Computed values

When interstitial H in amorphous In-Ga-Zn oxide (In:Ga:Zn = 5:1:3) is calculated with HSE06 (relaxed in HSE06) (remark: a learned potential made the glass; not checked against measurements; some of its traps are shallow in r2SCAN, and may ionise in a larger cell), the std. dev. across sites of the relative energy of OH with two neighboring trapped electrons vs. the hydride (charge -1) is 0.32 eV.
We ran DD-PBE0 on H at an interstitial site in amorphous In-Ga-Zn oxide (In:Ga:Zn = 1:3:6 at. ratio) (remark: a learned potential made the glass; not checked against measurements; some of its traps are shallow in r2SCAN, and may ionise in a larger cell) and found that its std. dev. across sites of the relative energy of OH with two neighboring trapped electrons vs. the hydride (charge -1) is 0.44 eV.
When H at an interstitial site in amorphous In-Ga-Zn oxide (In:Ga:Zn = 1:2:1 at. ratio) is calculated with DD-PBE0 (remark: a learned potential made the glass; not checked against measurements; some of its traps are shallow in r2SCAN, and may ionise in a larger cell), the std. dev. across sites of the relative energy of OH with two neighboring trapped electrons vs. the hydride (charge -1) is 0.35 eV.
When interstitial H in amorphous Ga-Zn oxide (Ga:Zn = 1:5) is calculated with HISS (remark: a learned potential made the glass; not checked against measurements; some of its traps are shallow in r2SCAN, and may ionise in a larger cell), the std. dev. across sites of the relative energy of OH with two neighboring trapped electrons vs. the hydride (charge -1) is 0.28 eV.
We ran HSE06 hybrid DFT on interstitial H in amorphous In-Ga oxide (In:Ga = 2:1) (remark: a learned potential made the glass; not checked against measurements; some of its traps are shallow in r2SCAN, and may ionise in a larger cell) and found that its std. dev. across sites of the relative energy of OH with two neighboring trapped electrons vs. the hydride (charge -1) is 0.47 eV.
When H at an interstitial site in amorphous In-Ga-Zn oxide (In:Ga:Zn = 1:4:1 at. ratio) is calculated with DD-PBE0 (remark: a learned potential made the glass; not checked against measurements; some of its traps are shallow in r2SCAN, and may ionise in a larger cell), the std. dev. across sites of the relative energy of OH with two neighboring trapped electrons vs. the hydride (charge -1) is 0.54 eV.
When interstitial H in non-crystalline In2O3 is calculated with r2SCAN meta-GGA (remark: a learned potential made the glass; not checked against measurements; some of its traps are shallow in r2SCAN, and may ionise in a larger cell), the std. dev. across sites of the relative energy of OH with two neighboring trapped electrons vs. the hydride (charge -1) is 0.47 eV.
We ran DD-PBE0 on interstitial H in non-crystalline Ga2O3 (remark: a learned potential made the glass; not checked against measurements; some of its traps are shallow in r2SCAN, and may ionise in a larger cell) and found that its std. dev. across sites of the relative energy of OH with two neighboring trapped electrons vs. the hydride (charge -1) is 0.47 eV.
When H_i defect in amorphous In-Ga oxide, cation ratio In:Ga = 3:1 is calculated with HSE06 hybrid DFT (remark: a learned potential made the glass; not checked against measurements; some of its traps are shallow in r2SCAN, and may ionise in a larger cell), the std. dev. across sites of the relative energy of OH with two neighboring trapped electrons vs. the hydride (charge -1) is 0.64 eV.
When H at an interstitial site in amorphous In-Ga-Zn oxide (In:Ga:Zn = 2:3:1 at. ratio) is calculated with HISS (remark: a learned potential made the glass; not checked against measurements; some of its traps are shallow in r2SCAN, and may ionise in a larger cell), the std. dev. across sites of the relative energy of OH with two neighboring trapped electrons vs. the hydride (charge -1) is 0.49 eV.
We ran DD-PBE0 on H_i defect in amorphous In-Zn oxide, cation ratio In:Zn = 1:5 (remark: a learned potential made the glass; not checked against measurements; some of its traps are shallow in r2SCAN, and may ionise in a larger cell) and found that its std. dev. across sites of the relative energy of OH with two neighboring trapped electrons vs. the hydride (charge -1) is 0.38 eV.